ordered Mg0.25Hg0.75S (space group P-43m), V_Hg defect | DFT-HSE06 (remark: further charges may be stable) | transition level above valence band (+4/+2): 0.48 eV | transition level below conduction band (+4/+2): 0.89 eV | transition level above valence band (+2/0): 0.74 eV | transition level below conduction band (+2/0): 0.62 eV | transition level above valence band (0/-2): 0.90 eV | transition level below conduction band (0/-2): 0.47 eV
CdSiAsP (space group I2_12_12_1), V_Cd defect | r2SCAN with HSE06 band edges | zero phonon line (electron capture at charge +2): 1.56 eV | relaxation energy (electron capture at charge +2): 0.45 eV | mean phonon energy (electron capture at charge +2): 18 meV | classical barrier to nonradiative capture (electron capture at charge +2): 0.68 eV | emission peak if radiative (electron capture at charge +2): 1.11 eV | emission width at 300 K (electron capture at charge +2): 0.37 eV
GeTa2O6 (space group Cc), Ge_Ta defect, Wyckoff position 4a (0.16, 0.25, 0.37) | r2SCAN with HSE06 band edges (remark: further charges may be stable) | transition level above valence band (0/-1): 1.03 eV | transition level below conduction band (0/-1): 2.27 eV
BAs, Mg_i migration, zinc-blende, +2 charge state | CCSD(T) embedded in RPA+ (remark: The region's orbitals weren't clearly set apart from the rest in both structures, so the two regions may not be alike; this method missed its lab check) | migration barrier (in all three dimensions): 2.13 eV
NiCrSe4 (space group P2/m) | r2SCAN+rVV10 | volume: 19.3 Å³/atom
MgIn2SnAs4 (space group I-42m), V_Sn defect | r2SCAN+rVV10 with HSE06 band edges | transition level above valence band (+2/0): 0.39 eV | transition level below conduction band (+2/0): 0.53 eV
GeSb4S7 (space group P2_1/m), Ge_Sb defect, 2e site (0.85, 0.25, 0.45) | r2SCAN+rVV10 with HSE06 band edges (remark: further charges may be stable) | transition level above valence band (+1/-1): 0.13 eV | transition level below conduction band (+1/-1): 1.50 eV
Ag2AlBSe4(110) surface (space group I-4), Se-terminated, with AgB beneath, from the bulk band edges | DFT-r2SCAN | ionization energy: 5.75 eV
rock-salt MgO, N_O–Al_Mg pair | DFT-HSE06 | binding energy (positive if they attract) (Fermi level at mid-gap): 0.88 eV | binding energy (positive if they attract) (Fermi level at the conduction band's bottom): 0.88 eV | binding energy (positive if they attract) (between neutral defects): 4.98 eV
Sn2(BF4)F3(001) surface (space group Pnma), Sn-terminated, with F beneath | r2SCAN+rVV10 | outer atoms move out from slab middle (Sn): -0.09 Å
Zr3N4 (space group Pnma), neutral V_N defect, 4c site (0.4, 0.25, 0.97), under N-rich conditions | DFT-r2SCAN | defect formation energy: 2.86 eV
MgCdTe2 (space group Pmc21), (100) surface, ending in CdTe over MgTe, from the bulk band edges | DFT-HSE06 | electron affinity: 3.67 eV
L12 Mn3Ge(100) surface (space group Pm-3m), Mn-terminated, with Ge beneath | DFT-r2SCAN | work function: 4.01 eV
Ta0.5Cr0.5Si2 (space group P6222), random alloy | DFT-r2SCAN | volume: 13.1 Å³/atom
BaGaF5 (space group P2_12_12_1), Si_Ga defect | DFT-HSE06 (remark: further charges may be stable) | transition level above valence band (+1/0): 7.69 eV | transition level below conduction band (+1/0): 0.85 eV
BaAgSeBr (space group R-3m) | DFT-HSE06 | calculated layer band gap: 2.58 eV
CdGaPS (space group R3m), Cd vacancy | DD-RSH-CAM (remark: further charges may be stable) | transition level above valence band (-1/-2): 1.22 eV | transition level below conduction band (-1/-2): 1.15 eV
FeSi-type CoSi, isolated Se impurity | DFT-r2SCAN (remark: it replaces Si; with a chemical potential of -0.96 eV for the replaced atom) | heat of solution from its element: 2.10 eV
Mo0.857W0.143Se2 (space group R3m), random alloy | r2SCAN+rVV10 | mixing energy: -0.6 meV/atom | interaction parameter: -0.016 eV per shared site | density: 7.14 g/cm³ | volume above Vegard's law: 0.0 %
CaMn8S16 (space group P-3m1) | r2SCAN+rVV10 | nearest neighbours (Mn–S): 2.34 Å | nearest neighbours (Ca–S): 2.79 Å
Cu6Fe2SnS8 (space group P-4m2), (100) surface, ending in CuSnS2 over Cu2S2 | DFT-r2SCAN | work function: 5.40 eV
La2Ni2In (space group Pbam), dilute As solute | DFT-r2SCAN (remark: it replaces Ni) | heat of solution at saturation: 0.95 eV | change of volume: 9.5 Å³ per solute atom
Ho2Si4CN6 (space group P21/c), N on Si's site, site 4e at 0.5 0.52 0.25 | r2SCAN with HSE06 band edges (remark: further charges may be stable) | zero phonon line (hole capture at charge 0): 2.25 eV | relaxation energy (hole capture at charge 0): 0.97 eV | mean phonon energy (hole capture at charge 0): 56 meV | classical barrier to nonradiative capture (hole capture at charge 0): 0.42 eV | emission peak if radiative (hole capture at charge 0): 1.28 eV | emission width at 300 K (hole capture at charge 0): 0.62 eV
ordered BeSn0.5Si0.5As2 (space group I-4), V_As defect | r2SCAN with HSE06 band edges | zero phonon line (electron capture at charge +1): 0.94 eV | relaxation energy (electron capture at charge +1): 0.21 eV | mean phonon energy (electron capture at charge +1): 28 meV | lower bound on the Huang Rhys factor (electron capture at charge +1): 7.5 | classical barrier to nonradiative capture (electron capture at charge +1): 0.64 eV | emission peak if radiative (electron capture at charge +1): 0.73 eV
Zr4RhIr(101) surface (space group I422), Zr-terminated, with Ir beneath and, on the other side, Zr-terminated, with Rh beneath | DFT-r2SCAN | mean surface energy: 1.86 J/m² | mean tensile surface stress averaged over directions: 2.0 N/m
Mg7Zr (space group I4/mmm), (101) surface, ending in Mg over Mg, Mg, Mg and Zr and, on the other side, ending in Mg over Mg, Mg and Zr | DFT-r2SCAN | mean surface energy: 1.07 J/m² | mean tensile surface stress averaged over directions: 0.4 N/m
pseudobrookite-type Al2TiO5, H_i defect | DFT-HSE06 | transition level above valence band (+1/0): 3.64 eV | transition level below conduction band (+1/0): 1.11 eV | transition level above valence band (0/-1): 4.55 eV | transition level below conduction band (0/-1): 0.20 eV
ZnCN2 (space group I-42d), Mg on Zn's site, in equilibrium with the phases into which the crystal would decompose | r2SCAN with HSE06 band edges (remark: further charges may be stable) | formation energy with Fermi level at valence band top (charge +2): 1.10 eV | formation energy with Fermi level at valence band top (charge +1): 0.12 eV | formation energy with Fermi level at valence band top (charge 0): 0.34 eV
SrLaZn2Si2 (space group P-3m1), (10-11) surface, ending in half a plane of La over Zn | DFT-r2SCAN | outer atoms move out from slab middle (La): -0.17 Å
Cs2CoO3(001) surface (space group Cmce), CsO-terminated, with CsO and Co beneath, from the bulk band edges | r2SCAN+U | ionization energy: 4.19 eV
monoclinic Ga2S3 (space group Cc), electron trapped by its own lattice distortion | DFT-r2SCAN (remark: no self-trapped carrier was found) | trapping energy: 0.00 eV
zinc-blende InAs (space group F-43m), La on In's site, in the growth that favours it most | r2SCAN+rVV10 with HSE06 band edges | formation energy with Fermi level at valence band top (charge +2): 2.33 eV | formation energy with Fermi level at valence band top (charge 0): 2.09 eV